{"compound": "wurtzite aluminum phosphide", "space_group": "P6_3mc", "system": "ε_biax = -2.4% in the (11-20) plane", "method": "GFN1-xTB (tight binding)", "lowest ω_opt(Γ) (< 0 if imaginary) [1/cm]": 87.07}
{"compound": "rhombohedral antimony", "space_group": "R-3m", "system": "[11-20] axis strained uniaxially by +0.5%", "method": "PET-MAD-S 1.6 (machine-learned potential)", "lowest ω_opt(Γ) (< 0 if imaginary) [1/cm]": 118.8}
{"compound": "ordered Si0.5Ge0.5", "space_group": "Pmma", "system": "ε_biax = +2% in the (010) plane", "method": "GFN1-xTB (tight binding)", "lowest ω_opt(Γ) (< 0 if imaginary) [1/cm]": 89.16}
{"compound": "ordered ZnGa0.5Al1.5O4", "space_group": "R-3m", "system": "at the lattice parameters of Zn2InAl3O8", "method": "DFT (PBEsol)", "lowest ω_opt(Γ) (< 0 if imaginary) [1/cm]": 165.3, "direction-averaged optical dielectric constant": 3.753, "orientationally averaged refractive index in the long-wavelength limit": 1.937, "linear birefringence (e-ray index minus o-ray index)": 0.058}